optB88-vdW on rev-vdW-DF2 geometries run on pristine (110) surface of rutile TiO₂, ordered monolayer of the thiol C6H5F9S (R-SH → RS* + H*, R = 1H,1H,2H,2H-perfluorohexyl, H* on a surface anion), 2-molecule cell, 3.49 molecules/nm² (remark: not checked against measurements; sensitive to the slab's thickness; protons moved, so the layer isn't quite the equation's product) finished: SAM formation energy per molecule vs the unfunctionalized surface and gas-phase precursor (negative if exothermic) = -1.63 eV
optB88-vdW on rev-vdW-DF2 geometries run on bare Ta(110), ordered monolayer of the alkyne C6H10 (R-C≡CH → RCC* + ½ H2, R = butyl), 4.35 molecules per nm², 1 per cell (remark: not checked against measurements) finished: SAM formation energy per molecule vs the unfunctionalized surface and gas-phase precursor (negative if exothermic) = -4.19 eV
r2SCAN+rVV10 on rev-vdW-DF2 geometries run on adsorbate-free α-Al₂O₃(11̄02), ordered monolayer of the phosphonic acid C12H27O3P (R-PO(OH)2 → RPO3H* + H*, R = dodecyl, H* on a surface anion), 2-molecule cell, 2.74 molecules/nm² (remark: not checked against measurements; protons moved, so the layer isn't quite the equation's product) finished: SAM formation energy per molecule vs the unfunctionalized surface and gas-phase precursor (negative if exothermic) = -5.18 eV
BEEF-vdW on rev-vdW-DF2 geometries run on clean (101̄0) facet of AlN, ordered monolayer of the thiol C12H10S (R-SH → RS* + H*, R = biphenyl-4-yl, H* on a surface anion), 2-molecule cell, 4.32 molecules/nm² (remark: not checked against measurements) finished: SAM formation energy per molecule vs the unfunctionalized surface and gas-phase precursor (negative if exothermic) = -3.10 eV
r2SCAN+rVV10 on rev-vdW-DF2 geometries run on clean (100) facet of TiN, ordered monolayer of the carboxylic acid C13H23F3O2 (R-COOH → RCOO* + ½ H2, R = 12,12,12-trifluorododecyl), 1-molecule cell, 3.74 molecules/nm² (remark: not checked against measurements) finished: SAM formation energy per molecule vs the unfunctionalized surface and gas-phase precursor (negative if exothermic) = -3.48 eV, bare-substrate work function = 2.80 eV
rev-vdW-DF2 run on clean Ag(111) single-crystal surface, ordered monolayer of the carboxylic acid C12H25NO2 (R-COOH → RCOO* + ½ H2, R = 11-aminoundecyl), 1-molecule cell, 4.63 molecules/nm² (remark: not checked against measurements) finished: SAM formation energy per molecule vs the unfunctionalized surface and gas-phase precursor (negative if exothermic) = -1.16 eV, areal reaction energy ΔE/A (uncoated surface and gas as reference, ΔE < 0 favorable) = -5.4 eV/nm², bare-substrate work function = 4.77 eV